{"compound": "β-phase Si₃N₄(0001) at coverages of 6.0 NH₂ nm⁻² and 6.0 NH nm⁻²", "system": "reaction N-H* + N-Ta(NMe2)4* → (N)2Ta(NMe2)3* + HNMe2 (later ligand exchange; following N-H* + Ta(NMe2)5 → N-Ta(NMe2)4* + HNMe2; the grafted Ta is bonded to one NH of the surface), 1.50 nm² cell", "method": "r²SCAN+rVV10", "E_HOMO − E_vac of the slab before the reaction step [eV]": -4.37, "energy of the slab's lowest unoccupied state relative to the vacuum level before reaction [eV]": -0.96, "change in outward dipole moment per cell from the initial surface to the transition state [e Å]": 0.08}
{"compound": "hydroxylated bixbyite Y₂O₃(111) (3.1 bridging OH nm⁻²)", "system": "reaction O-H* + Y(MeCp)3 → O-Y(MeCp)2* + MeCpH (first ligand exchange), 1.94 nm² cell", "method": "r²SCAN+rVV10", "remark": "not checked against measurements", "energy of adsorption before reaction, with negative values for bound states [eV]": -1.63, "ΔE_rxn from the separated reactants to the separated products [eV]": -0.14, "reaction energy at the most stable site found, from separated reactants to separated products [eV]": -0.99, "E_rxn with the gaseous product still adsorbed, relative to the separated reactants [eV]": -1.11, "desorption energy E_des (gaseous product) [eV]": 0.97}
{"compound": "the first intermediate in the aqueous oxidation of the Ge-Si bond of Ge(SiH3)F2-SiH3 (a cluster model of SiGe) by HO2⁻", "system": "3 further explicit waters, etchant at 1 mol/L, multistep oxidation; at this point: adduct", "method": "ωB97M-V/SMD//B3LYP-D4", "Wiberg bond index (WBI) for the new Ge-O bond": 0.26}
{"compound": "an SnS-type monolayer of Pb2STe (Pb and S above, Pb and Te below)", "system": "relaxed from a polar start", "method": "HSE06 on r²SCAN+rVV10 geometries", "remark": "not checked against measurements; another form is lower than the polar one", "valence band maximum relative to the vacuum above (at X) [eV]": -4.329, "conduction band minimum relative to the vacuum above (at 0.11 of the way from X to S) [eV]": -2.838}
{"compound": "monoclinic Ga₂O₃", "system": "Mo dopant on a Ga site (Mo_Ga), on the Ga site with 6 O neighbours at a mean 2.00 Å, net spin 2 μB at charge +1 and 3 μB at charge 0", "method": "HSE06", "remark": "such energies were too low in their lab check", "vertical emission energy for radiative electron capture at charge state +1 [eV]": 0.06, "E_opt (vertical), electron photoionization to the conduction band from charge 0 [eV]": 2.05}
{"compound": "hydroxylated α-Al₂O₃(0001) slab carrying 15.3 bridging OH groups per square nanometre", "system": "reaction O-H* + (O)2GaMe* → (O)3Ga* + CH4 (later ligand exchange; following O-H* + GaMe3 → O-GaMe2* + CH4 and then O-H* + O-GaMe2* → (O)2GaMe* + CH4; the grafted Ga is bonded to two O and one OH of the surface), 1.37 nm² cell", "method": "HSE06-D3(BJ)//r²SCAN+rVV10", "remark": "r2SCAN+rVV10 missed its lab check on barriers", "activation energy [eV]": 1.66, "E(TS) − E(adsorbed products) [eV]": 1.30}
{"compound": "hydroxylated h-La₂O₃(0001) with 10.0 OH/nm²", "system": "reaction O-ZrCl3* + H2O → O-ZrCl2(OH)* + HCl (co-reactant's ligand exchange; following O-H* + ZrCl4 → O-ZrCl3* + HCl; the grafted Zr is bonded to one O and two OH of the surface), 1.20 nm² cell", "method": "transition-state theory on rev-vdW-DF2//r²SCAN+rVV10", "remark": "r2SCAN+rVV10 missed its lab check on barriers; the barrier may be largely the molecule's release from another site; the products lie above the transition state", "log rate (base 10, s⁻¹ per free site) with the gas at 1 Torr as the initial state, at 200 °C": 1.7, "log rate (base 10, s⁻¹ per free site) with the gas at 1 Torr as the initial state, at 300 °C": 2.0, "log rate (base 10, s⁻¹ per free site) with the gas at 1 Torr as the initial state, at 400 °C": 2.2, "log10 k_ads→TS (k in s⁻¹) at 100 °C": 1.1, "log10 k_ads→TS (k in s⁻¹) at 200 °C": 3.9, "log10 k_ads→TS (k in s⁻¹) at 300 °C": 5.6}
{"compound": "fluorinated monoclinic HfO2(001), with 7.6 bridging F per nm²", "system": "surface Hf atom (bonded to 4 O and 2 F, and to Cl of the adsorbate; 1.0 Å below the adsorbate-free surface's top heavy atom) beside intact adsorbed SiMe3Cl, coverage 0.95 per nm²", "method": "PBEsol ΔSCF on r²SCAN+rVV10 geometries", "remark": "its lab check passed, but had no case like this; one of several forms of this termination; the surface is metastable, as it has a lower form; at best metastable, as a reacted form is lower; less sure for a transition metal in a compound", "Hf 4f7/2 core-level shift with respect to the substrate line [eV]": 0.11}